Calculated properties

## quadruple perovskite CaMn₃V₄O₁₂
DFT (PBE) results
D(E) averaged from about 0.4 eV below to about 0.4 eV above EF: 0.427 states/eV per atom
spin polarization near EF: 77.65 %
maximum local spin moment: 3.954 μB

## Fe2PtNi9 (space group P4/mmm), +4.5% biaxial strain in the (100) plane
PW91 results
D(E) averaged from about 0.4 eV below to about 0.4 eV above EF: 1.098 states/eV per atom
spin polarization near EF: -52.65 %
maximum local spin moment: 2.863 μB

## PdNi₇Si₄ (space group P-3m1), at 5 GPa
BLYP results
D(E) averaged from about 0.4 eV below to about 0.4 eV above EF: 0.481 states/eV per atom

## NbMoS₄ (space group P-3m1), +0.8% biaxial strain in the (0001) plane
optB88-vdW results
remark: doubtful: the average over energy may be far from the value at the Fermi level itself, and can even change the other way
D(E) averaged from about 0.4 eV below to about 0.4 eV above EF: 0.360 states/eV per atom